## Hf2Mn2N [Cmmm]
DFT (PBEsol) results
V/N: 14 Å³ per atom

## TiNb3Co2Si4 [C2]
N12 results
near-Fermi-level density of states (DOS, window half-width ≈ 0.2 eV): 0.731 states/eV per atom

## NbS2 [R3m]
r²SCAN+rVV10 results
near-Fermi-level density of states (DOS, window half-width ≈ 0.2 eV): 0.684 states/eV per atom

## Nb4W2CoPt [R-3m]
DFT (PBEsol) results
near-Fermi-level density of states (DOS, window half-width ≈ 0.2 eV): 0.943 states/eV per atom
spin polarization P close to the Fermi level: -1.45 %
maximum atom-resolved spin moment: 1.152 μ_B

## Al4NP2Sb [Pm], Pm order with 46% unlike pairs
TASK results
near-Fermi-level density of states (DOS, window half-width ≈ 0.4 eV): 0.104 states/eV per atom

## Ca3Ga3Si2SbO14 [P321], +3% (0001) biaxial strain, out-of-plane dimension fixed
DD-RSH-CAM results
computed E_gap: 6.9 eV

## Sc2Ir3PdSi4 [P-4m2], with the lattice vectors of La2Ir3PdSi4
PBEsol+U results
computed E_gap: 0.0 eV

## CsLiZrF6 [P312], biaxially strained by -3% in the (0001) plane
SG4 results
reciprocal of the direction-averaged inverse hole effective mass: 2.412 m_0